Calculations on Th2CaN3F (R-3m) with hybrid DFT (HSE06) yield a calculated smallest direct gap of 2.64 eV and a bandgap calculated with spin–orbit coupling (SOC) of 1.89 eV.

Calculations on rock-salt LaO with DFT (r2SCAN) yield a degree of elongation of the equilibrium particle shape of 1, a Wulff shape flatness of 1, a relative area of the most exposed facet family in the Wulff construction of 63 %, a mean specific surface energy of the Wulff polyhedron of 0.92 J/m², a formation energy E_f of 5 nm NPs of -2.926 eV/atom and an ECS sphericity of 0.90.